DD-r2SCAN run on monoclinic hafnia, nearest-neighbor S_O–H_i pair, global-minimum configuration found for each charge state (remark: not checked against measurements) finished: relaxation volume in charge state -1 with the Fermi level at the valence band maximum = 7.0 Å3, Ω_rel for q = -1 with EF at the conduction-band minimum = 5.7 Å3, dΔE_f/dε for (001) in-plane biaxial strain (positive in tension), q = -1, εF = 0 at the VBM = -306 meV/%, ∂E_form/∂ε for [100] uniaxial loading with free lateral relaxation, tensile strain positive, charge -1, Fermi energy at the VBM = -100 meV/%
r2SCAN run on wurtzite AlN [P63mc], C on N's site next to Y on Al's site, in its lowest form at each charge (remark: the pair may not be bound; not checked against measurements) finished: relaxation volume in charge state -1 with the Fermi level at the valence band maximum = 16.3 Å3, Ω_rel for q = -1 with EF at the conduction-band minimum = 9.5 Å3, dΔE_f/dε for (001) in-plane biaxial strain (positive in tension), q = -1, εF = 0 at the VBM = -557 meV/%, ∂E_form/∂ε for [100] uniaxial loading with free lateral relaxation, tensile strain positive, charge -1, Fermi energy at the VBM = -199 meV/%
r2SCAN run on alpha-quartz GeO2 [P3121], F on O's site next to Hf on Ge's site, in its lowest form at each charge (remark: not checked against measurements) finished: relaxation volume in charge state +1 with the Fermi level at the valence band maximum = 9.8 Å3, Ω_rel for q = +1 with EF at the conduction-band minimum = 16.5 Å3, dΔE_f/dε for (001) in-plane biaxial strain (positive in tension), q = +1, εF = 0 at the VBM = -23 meV/%, lowest slope of formation energy vs. tensile strain among defect orientations, uniaxial stress along [100], charge +1, Fermi level at the valence band maximum = -30 meV/%, max ∂E_form/∂ε for [100] uniaxial stress, tension positive, maximum taken over orientations, charge state q = +1, εF = VBM = 34 meV/%
r2SCAN run on sphalerite-type cadmium telluride, nearest-neighbor Na_Cd–H_i pair, global-minimum configuration found for each charge state (remark: not checked against measurements) finished: Ω_rel at q = 0 = 7.6 Å3, rate of change of formation energy with (001) in-plane biaxial tensile strain at charge 0 = -13 meV/%, strain derivative of the defect formation energy for uniaxial stress along [110] (tensile strain positive), charge state 0, minimum over defect orientations = -19 meV/%, highest slope of formation energy vs. tensile strain among defect orientations, uniaxial stress along [110], charge 0 = 7 meV/%